Q: What does LDA give for the (011) surface of Ni5Be4Si2 (Immm) (no spin)?
A: The surface energy per unit area is 2.42 J/m².

Q: What does RPBE give for the (001) surface of LaCo2B2 (I4/mmm)?
A: The adsorption energy of intact N2 (RPBE) is -0.41 eV.

Q: What does r2SCAN give for Co2O5P (I4_1/amd, #141)?
A: The formation energy is -1.75 eV/atom.

Q: What does r2SCAN give for Ni2Si (P-3m1)?
A: The total magnetic moment per atom is 0.00 Bohr magnetons per atom.

Q: What does r2SCAN+U give for the neutral oxygen vacancy in garnet-type V3Sc2Na3O12 (O-rich)?
A: The formation energy is 5.44 eV.

Q: What does r2SCAN+rVV10 give for ordered Ba0.625Ca0.375Te (R-3m, #166)?
A: The ρ is 4.88 g/cm^3, the E_hull (compound itself excluded from the hull) is 37 meV per atom and the cohesive energy Ec is 4.37 eV/atom.

Task: estimate the r2SCAN+U result for Ni4MgO5 (P6_3/mmc, #194).
Answer: formation energy -1.58 eV/atom

Q: What does r2SCAN+rVV10 give for a (100) slab of Zn3AsTe2 (P1, #1)?
A: The surface energy per unit area is 0.49 J/m².

Q: What does r2SCAN give for a (110) slab of HfGa2Mg2Lu2GeO12 (Ibca, #73) (remark: may be polar)?
A: The surface energy per unit area is 1.73 J/m².

Task: estimate the the study of doping limits (r2SCAN+rVV10, against HSE06's band edges) result for Bi2S3 (Pnma, #62).
Answer: n-type Fermi-level limit below EC 0.11 eV and VBM-referenced Fermi energy at the hole-doping limit 0.58 eV

Task: estimate the PBEsol result for L10 ZnPt (P4/mmm, #123).
Answer: modulus of rigidity 75 GPa and modulus of elasticity 200 GPa

Task: estimate the r2SCAN+rVV10 result for Al2GaN3 (Cmc2_1, #36).
Answer: volume 10.7 Å³/atom